First-principles data

Ta4VB4 [Immm] / GGA-PBE / mass per unit volume: 12.95 g cm⁻³ / energy relative to the most stable decomposition products: 41 meV per atom / E_coh: 7.74 eV atom⁻¹ / density of states at the Fermi level: 0.22 per eV per atom
CuPdO2 [I41/amd] / r²SCAN / mass per unit volume: 7.20 g cm⁻³ / energy relative to the most stable decomposition products: 29 meV per atom / E_coh: 4.10 eV atom⁻¹ / density of states at the Fermi level: 0.20 per eV per atom